Crystal & Symmetry & System & Theory & Theoretical E_g [eV] \\
\hline
Fe2CrCSn & P4/mmm & -1% biaxial strain in the (001) plane & GGA-PBEsol & 0.00 \\
CdHg2S2Se & R3m & -2.25% biaxial strain in the (0001) plane & HSE & 0.63 \\